Computed values

r2SCAN+rVV10 gives the ligand transfer F* + Si(CH3)4 → CH3* + SiF(CH3)3, which hands CH3 to the added Zr atom (originally bonded to 6 F) on β-ZrF4(100) with one added ZrF4 unit (1.54 nm² cell) a C-Zr distance of the newly formed bond in the product of 2.18 Å.